{"compound": "amorphous oxide of Ga and Zn in the atomic ratio 2:1", "system": "O atom (neighbours Ga at 1.81 Å (which has 4 O), Zn at 1.88 Å (4 O), Ga at 1.88 Å (3 O); 2.51 Å from the defect) at an O vacancy holding one H (charge 0; as H on metal; the missing O was bonded to 2 Ga and 2 Zn; nearest metals Ga at 1.9 Å, Zn at 2.1 Å, Ga at 2.1 Å, Zn at 3.2 Å and Ga at 3.2 Å)", "method": "HSE06 on r2SCAN geometries", "remark": "a learned potential made the glass; this form is never the stable one in HSE06", "spin-up minus spin-down s-electron count in the atomic PAW sphere [electrons]": 0.003, "α minus β p-electron population in the atom's PAW sphere [electrons]": 0.032}